Computed values

formula, system, theory, ⟨d⟩ of the stretching bonds [Å], Cartesian interatomic force constant along the bond [eV/Å²]
"hydroxylated α-cristobalite SiO2(101) (single silanols, 4.9 OH/nm²)", "band of the Si-O stretch of OH bonded to Al and Si (one mode per cell) at the reacting site before the step Al-O-H* + Hf(NMe2)4 → Al-O-Hf(NMe2)3* + HNMe2 (earlier: AlMe3 monomer binds at O-H and loses Me as CH4, then H2O replaces the grafted group's Me with OH, releasing CH4 (twice)), A_cell = 1.6 nm²", r2SCAN+rVV10, 1.690, 17.6